crystal; symmetry; method; N(E) within ~0.2 eV of EF [states/eV per atom]
CNRuTi; P6_3mc; vdW-DF-cx; 0.439